Simulation summary

We ran PBEsol+SOC on a tetragonal MoFe4(110) slab in #87 (d_slab = 4.5 Å) (remark: doubtful) and found that its DOS within ~0.2 eV of EF is 1.180 states/eV per atom, its maximum spin magnetic moment on a single atom is 2.532 μ_B and its largest magnitude of the atomic orbital moment μL is 0.081 μ_B.
We ran HSE06 on ThAu2In in Fm-3m (remark: doubtful) and found that its DOS within ~0.2 eV of EF is 0.337 states/eV per atom and its Fermi velocity averaged over the Fermi surface is 10.64 10⁵ m/s.
When a (001) surface slab of Hf2CoNi6 (slab thickness of about 12 Å, surface indexed in the ordered cell) is calculated with TM, the DOS within ~0.2 eV of EF is 1.010 states/eV per atom, the spin polarisation near the Fermi level is -25.96 % and the maximum spin magnetic moment on a single atom is 0.916 μ_B.
We ran PBEsol on a tetragonal Hf4GeSi(100) slab in #97 (d_slab = 6.5 Å) and found that its DOS within ~0.2 eV of EF is 0.833 states/eV per atom.
When a trigonal Zr2O(11-20) slab in #164 (d_slab = 8.2 Å) is calculated with MS-PBEl, the DOS within ~0.2 eV of EF is 0.571 states/eV per atom.
When a tetragonal BaSr4Ca(110) slab in #123 (d_slab = 13.3 Å) is calculated with HSE06, the DOS within ~0.2 eV of EF is 1.118 states/eV per atom.
We ran r²SCAN on a tetragonal LaRhNiSnAs(100) slab in #129 (d_slab = 12.8 Å) and found that its DOS within ~0.2 eV of EF is 0.648 states/eV per atom.
We ran r²SCAN on a monoclinic Hf2TiCrC4(010) slab in #12 (d_slab = 7.8 Å) and found that its DOS within ~0.2 eV of EF is 0.312 states/eV per atom, its spin polarisation near the Fermi level is 15.75 % and its maximum spin magnetic moment on a single atom is 1.820 μ_B.
We ran r²SCAN on orthorhombic SrCuSn2 in #63 and found that its DOS within ~0.2 eV of EF is 0.315 states/eV per atom.
When a monoclinic RbAgGaF6(100) slab in #5 (d_slab = 8.6 Å) is calculated with LDA, the DOS within ~0.2 eV of EF is 0.575 states/eV per atom.
We ran r²SCAN+SOC on a rhombohedral Y4Rh2Au(10-11) slab in #166 (d_slab = 12.4 Å) and found that its DOS within ~0.2 eV of EF is 0.720 states/eV per atom.
When tetragonal W2CoPt in #139 is calculated with HSE06, the DOS within ~0.2 eV of EF is 0.475 states/eV per atom and the Fermi velocity averaged over the Fermi surface is 6.383 10⁵ m/s.
We ran MS-PBEl on rhombohedral YPt2Al in #166 and found that its DOS within ~0.2 eV of EF is 0.477 states/eV per atom and its Fermi velocity averaged over the Fermi surface is 6.393 10⁵ m/s.
When the (110) surface of MgLaSi2 in I41/amd (6.0 Å film) is calculated with r²SCAN, the DOS within ~0.2 eV of EF is 0.494 states/eV per atom.
When an orthorhombic YPdGa2(010) slab in #63 (d_slab = 10.0 Å) is calculated with PBEsol, the DOS within ~0.2 eV of EF is 0.522 states/eV per atom.
We ran r²SCAN on a (110) surface slab of GdPtSi (approximately 7 Å thick, with Au on the outermost Pt sites) and found that its DOS within ~0.2 eV of EF is 0.603 states/eV per atom, its spin polarisation near the Fermi level is 11.74 % and its maximum spin magnetic moment on a single atom is 6.876 μ_B.
We ran r²SCAN on Sc2RhZn in Fm-3m and found that its DOS within ~0.2 eV of EF is 0.557 states/eV per atom and its Fermi velocity averaged over the Fermi surface is 5.825 10⁵ m/s.
When Ru4Ir in R-3m is calculated with r²SCAN+SOC, the DOS within ~0.2 eV of EF is 0.963 states/eV per atom.
When orthorhombic CaCu2GaGe in #44 is calculated with LDA, the DOS within ~0.2 eV of EF is 0.393 states/eV per atom.
We ran optPBE-vdW on tetragonal CsNaSb in #139 and found that its DOS within ~0.2 eV of EF is 0.168 states/eV per atom.
We ran AM05 on a (110) surface slab of SrCa2Al (~8 Å thick, indexed on the ordered crystal's axes, outermost Ca replaced by Sc) and found that its DOS within ~0.2 eV of EF is 1.419 states/eV per atom.
We ran HSE06 on the (110) surface of ScHfP2 in I41/amd (7.4 Å film) and found that its DOS within ~0.2 eV of EF is 0.381 states/eV per atom.
We ran PBEsol on rock-salt DyS (remark: not the ground state) and found that its DOS within ~0.2 eV of EF is 3.282 states/eV per atom, its Fermi velocity averaged over the Fermi surface is 0.776 10⁵ m/s, its spin polarisation near the Fermi level is -91.72 % and its maximum spin magnetic moment on a single atom is 4.504 μ_B.
When the (311) surface of Pd3In in Pm-3m (6.0 Å film) is calculated with vdW-DF-C09, the DOS within ~0.2 eV of EF is 0.643 states/eV per atom.
We ran HSE06 on a tetragonal ScRuPtSn(100) slab in #119 (d_slab = 10.7 Å) and found that its DOS within ~0.2 eV of EF is 0.352 states/eV per atom.
When the (100) surface of V2MoB4 in Immm (4.5 Å film) is calculated with r²SCAN+SOC, the DOS within ~0.2 eV of EF is 0.303 states/eV per atom.
We ran HSE06 on a hexagonal Pd6SnSb2(10-10) slab in #189 (d_slab = 6.4 Å) and found that its DOS within ~0.2 eV of EF is 0.417 states/eV per atom.
When a (001) surface slab of Ti2As (approximately 14 Å thick, with V on the outermost Ti sites) is calculated with LDA, the DOS within ~0.2 eV of EF is 0.842 states/eV per atom.
When a (001) surface slab of Y2Pt6Al (slab thickness of about 12 Å, surface indexed in the ordered cell) is calculated with AM05, the DOS within ~0.2 eV of EF is 0.444 states/eV per atom.
When a (110) surface slab of MnFe2PdNi2 (approximately 7 Å thick, with Co on the outermost Mn sites) is calculated with PBEsol, the DOS within ~0.2 eV of EF is 1.015 states/eV per atom, the spin polarisation near the Fermi level is -65.13 % and the maximum spin magnetic moment on a single atom is 3.249 μ_B.
When the (001) surface of HfNi4P2 in P42/mnm (5.3 Å film) is calculated with r²SCAN+rVV10, the DOS within ~0.2 eV of EF is 0.839 states/eV per atom.
When a rhombohedral TiMoC(11-20) slab in #160 (d_slab = 4.5 Å) is calculated with r²SCAN+SOC, the DOS within ~0.2 eV of EF is 0.974 states/eV per atom.